[Ni(C3H4N2)2(H2O)4]2+ = [Ni(C3H4N2)2(OH)(H2O)3]+ + H+ (aqueous), ligand, in any protonation state: imidazole / PBE0-D3(BJ)/SMD//B3LYP-D4 with 12 explicit outer waters (remark: the same calculation in ωB97M-V/SMD missed its lab check; the method's mean absolute error on like measurements is 2.2 log units) / pKa at 25 °C 7.4
acid ionization [Ag(C5H7O2)(H2O)](aq) ⇌ H⁺(aq) + [Ag(C5H7O2)(OH)]⁻(aq), ligand, in any protonation state: acetylacetonate / ωB97M-V/C-PCM//B3LYP-D4 with no outer waters and a literature proton hydration energy (remark: the same calculation in ωB97M-V/SMD missed its lab check) / pKa at 25 °C 11.4
aqueous-phase deprotonation step [B(H2PO4)(OH)2(H2O)] → [B(HPO4)(OH)2]⁻ + H2O + H⁺, ligand, in any protonation state: phosphate / PBE0-D3(BJ)/SMD//B3LYP-D4 with 12 explicit outer waters (remark: the same calculation in ωB97M-V/SMD missed its lab check; the method's mean absolute error on like measurements is 2.2 log units) / pKa at 25 °C -1.1
the aqueous equilibrium [Cr(C6H5O7)(H2O)3] ⇌ [Cr(C6H5O7)(OH)(H2O)2]⁻ + H⁺, ligand, in any protonation state: citrate / r2SCAN-D4/SMD//B3LYP-D4 with no outer waters and a literature proton hydration energy (remark: the same calculation in ωB97M-V/SMD missed its lab check; the method's mean absolute error on like measurements is 4.0 log units) / pKa at 25 °C 5.9
aqueous deprotonation reaction [Au(C2H3N3)(H2O)]⁺ → [Au(C2H3N3)(OH)] + H⁺, ligand, in any protonation state: 1,2,4-triazole / ωB97M-V/SMD//B3LYP-D4 with 12 explicit outer waters (remark: this method missed its lab check; the method's mean absolute error on like measurements is 1.6 log units) / pKa at 25 °C 5.0 / standard Gibbs energy of reaction at 25 °C 28.8 kJ/mol
the aqueous equilibrium [Ru(HSO4)(H2O)5]⁺ ⇌ [Ru(SO4)(H2O)5] + H⁺, ligand, in any protonation state: sulfate / LC-ωPBE-D3(BJ)/SMD//B3LYP-D4 with no outer waters and a literature proton hydration energy (remark: the same calculation in ωB97M-V/SMD missed its lab check; the method's mean absolute error on like measurements is 4.1 log units; a structure keeps a stray imaginary mode) / pKa at 25 °C -2.1
[Bi(C2H6O7P2)(H2O)6]⁺(aq) ⇌ [Bi(C2H5O7P2)(H2O)4](aq) + 2 H2O + H⁺(aq), ligand, in any protonation state: 1-hydroxyethane-1,1-diphosphonate / ωB97M-V/C-PCM//B3LYP-D4 with no outer waters and a literature proton hydration energy (remark: the same calculation in ωB97M-V/SMD missed its lab check) / pKa at 25 °C -4.8
the aqueous equilibrium [Sc(C6H5O2)(H2O)6]²⁺ ⇌ [Sc(C6H4O2)(H2O)4]⁺ + 2 H2O + H⁺, ligand, in any protonation state: catecholate / ωB97M-V/C-PCM//B3LYP-D4 with no outer waters and a literature proton hydration energy (remark: the same calculation in ωB97M-V/SMD missed its lab check) / pKa at 25 °C -4.6
aqueous-phase deprotonation step [Ta(H2PO4)2(OH)3(H2O)] → [Ta(HPO4)(H2PO4)(OH)3]⁻ + H2O + H⁺, ligand, in any protonation state: phosphate / r2SCAN-D4/SMD//B3LYP-D4 with no outer waters and a literature proton hydration energy (remark: the same calculation in ωB97M-V/SMD missed its lab check; the method's mean absolute error on like measurements is 4.0 log units) / pKa at 25 °C 1.9
the aqueous equilibrium [Fe(CH2N5)(H2O)5]⁺ ⇌ [Fe(CH2N5)(OH)(H2O)4] + H⁺, ligand, in any protonation state: 5-aminotetrazolate / ωB97M-V/C-PCM//B3LYP-D4 with no outer waters and a literature proton hydration energy (remark: the same calculation in ωB97M-V/SMD missed its lab check) / pKa at 25 °C 7.2
conversion of aqueous [Zr(H3SiO4)(OH)(H2O)6]²⁺ to [Zr(H3SiO4)(OH)2(H2O)3]⁺ and H⁺ accompanied by loss of 2 H2O molecules, ligand, in any protonation state: silicate / LC-ωPBE-D3(BJ)/SMD//B3LYP-D4 with no outer waters and a literature proton hydration energy (remark: the same calculation in ωB97M-V/SMD missed its lab check; the method's mean absolute error on like measurements is 4.1 log units) / pKa at 25 °C -5.4
aqueous equilibrium [Ca(C6H5O7)(H2O)5]⁻ ⇌ [Ca(C6H5O7)(OH)(H2O)3]²⁻ + H2O + H⁺, ligand, in any protonation state: citrate / PBE0-D3(BJ)/SMD//B3LYP-D4 with 12 explicit outer waters (remark: the same calculation in ωB97M-V/SMD missed its lab check; the method's mean absolute error on like measurements is 2.2 log units) / pKa at 25 °C 11.2